{"formula": "monoclinic In2Ga2AsP2Sb", "sg": "P2, monoclinic", "xc": "HSE06", "hole mass (harmonic mean over directions) [m_e]": 0.120, "energy of mixing from In2Ga2P3Sb and In2Ga2As3Sb in the Cmm2 structure [meV/atom]": 2.805}
{"formula": "WInO4", "sg": "Cmmm", "case": "+2% biaxial strain in the (001) plane", "xc": "PET-MAD-S 1.6 (machine-learned potential)", "energy relative to the unstrained cell [meV/atom]": 11.12, "mean in-plane stress, positive in tension [GPa]": 7.456}
{"formula": "tetragonal SrTiO3", "sg": "I4/mcm", "case": "+2% uniaxial strain along [100], other dimensions held", "xc": "r²SCAN+D3(BJ)", "mean electronic relative permittivity": 5.676, "long-wavelength refractive index (mean over directions)": 2.382, "expt.": "unstrained SrTiO3 (Pm-3m): electronic permittivity 6.1 (refractive index squared); unstrained SrTiO3 (cubic, Pm-3m): refractive index 2.38 (at 656.3 nm)"}
{"formula": "tetragonal ZrNiSi2", "sg": "P4/nmm, tetragonal", "xc": "OFR2", "remark": "doubtful: it includes the strain energy of another functional's geometry", "energy of formation [eV/atom]": -0.67}
{"formula": "hexagonal SnSeTe", "sg": "P6_3mc, hexagonal", "case": "lattice parameters set to TiSeTe values", "xc": "r2SCAN", "density of states within about 0.2 eV of the Fermi level [states/eV per atom]": 0.473}
{"formula": "La2PtGa3", "sg": "Imm2", "xc": "BLYP", "density of states within about 0.2 eV of the Fermi level [states/eV per atom]": 0.791}
{"formula": "tetragonal ordered Sc0.875In0.125N", "sg": "P4/mmm, tetragonal", "xc": "PET-OMAD-S (machine-learned potential)", "shear modulus (Hill average) [GPa]": 145.1, "Young's modulus (Hill average) [GPa]": 348.7, "elastic constant C11 [GPa]": 405.2, "elastic constant C12 [GPa]": 82.37, "elastic constant C13 [GPa]": 103.7, "elastic constant C33 [GPa]": 366.2}
{"formula": "rhombohedral Nb2W3", "sg": "R-3m, rhombohedral", "xc": "r²SCAN+SOC", "theoretical band gap [eV]": 0.00}
{"formula": "tetragonal MgLuNS", "sg": "P4/mmm, tetragonal", "xc": "PBEsol", "theoretical smallest direct gap [eV]": 0.832}
{"formula": "K2HgTe", "sg": "Fm-3m", "xc": "r2SCAN", "theoretical band gap [eV]": 2.18}
{"formula": "Sr2MnO3", "sg": "Immm", "case": "-1% uniaxial strain along [010]", "xc": "r²SCAN+rVV10", "density of states within about 0.2 eV of the Fermi level [states/eV per atom]": 0.111, "spin polarisation near the Fermi level [%]": 5.03, "largest spin moment on one atom [μB]": 3.179}
{"formula": "MoPt2-type VPt2", "case": "(010)-plane biaxial strain: -2.25%, cell clamped out of plane", "xc": "PET-OMAD-S (machine-learned potential)", "remark": "without LO-TO splitting", "top optical phonon [cm-1]": 263}
{"formula": "TaNi2Pb", "sg": "Fm-3m", "xc": "LDA", "density of states within about 0.2 eV of the Fermi level [states/eV per atom]": 0.459, "mean Fermi velocity [10⁵ m/s]": 4.723, "shear modulus (Hill average) [GPa]": 36.12, "Young's modulus (Hill average) [GPa]": 102.2, "elastic constant C11 [GPa]": 217.0, "elastic constant C12 [GPa]": 189.7}
{"formula": "orthorhombic VCrB4", "sg": "Pmmm, orthorhombic", "xc": "PBEsol", "density of states within about 0.4 eV of the Fermi level [states/eV per atom]": 0.507, "spin polarisation near the Fermi level [%]": 21.26, "highest zone-centre vibration of the computed cell [cm⁻¹]": 961.3, "largest spin moment on one atom [μB]": 0.832, "energy of mixing from VB2 and CrB2 in the P6/mmm structure [meV/atom]": -3.047}
{"formula": "rhombohedral In3Al5P6As2", "sg": "R3m, rhombohedral", "xc": "r2SCAN", "lowest optical phonon at the zone centre (negative if imaginary) [cm⁻¹]": 32.50, "lattice thermal conductivity across the c axis at 300 K [W/(m K)]": 30.95}
{"formula": "CaAl2Si2-type BaCd2As2", "sg": "P-3m1, trigonal", "xc": "PBEsol", "volume [Å³/atom]": 26.7}
{"formula": "V6GeAs", "sg": "Pm-3", "xc": "LDA", "theoretical band gap [eV]": 0.00}
{"formula": "orthorhombic MgIr3", "sg": "Imm2, orthorhombic", "case": "(001) plane strained biaxially by -1.5%", "xc": "PET-OMat-S (machine-learned potential)", "energy relative to the unstrained cell [meV/atom]": 10.21, "mean in-plane stress, positive in tension [GPa]": -7.591}
{"formula": "tetragonal LaFeC", "sg": "P4/nmm, tetragonal", "xc": "HSEsol", "density of states within about 0.4 eV of the Fermi level [states/eV per atom]": 0.591}
{"formula": "BeCdZn2O4", "sg": "R3m", "xc": "SevenNet-0 (machine-learned potential)", "remark": "without LO-TO splitting", "top optical phonon [cm-1]": 905}
{"formula": "RbKNb2O6", "sg": "I4mm", "xc": "TM", "volume [Å³/atom]": 13.3}
{"formula": "La2Ni3Ge", "sg": "P-6m2", "case": "-0.5% biaxial strain in the (0001) plane", "xc": "PBEsol", "density of states within about 0.2 eV of the Fermi level [states/eV per atom]": 0.683, "energy relative to the unstrained cell [meV/atom]": 0.518, "mean in-plane stress, positive in tension [GPa]": -0.916}
{"formula": "CaMnF6", "sg": "R-3", "xc": "HSE06", "density [g/cm³]": 2.769, "mean distance to the nearest neighbour [Å]": 1.857, "shortest distance from Ca to its first shell of neighbours [Å]": 2.265, "longest distance from Ca to its first shell of neighbours [Å]": 2.265, "expt.": "density 3.07 g/cm³ (LiSbF6 type, powder, X-ray density)"}
{"formula": "chalcopyrite CuGaTe2", "sg": "I-42d", "case": "+3% uniaxial strain along [110], other dimensions held", "xc": "HSE06", "lowest optical phonon at the zone centre (negative if imaginary) [cm⁻¹]": 58.30}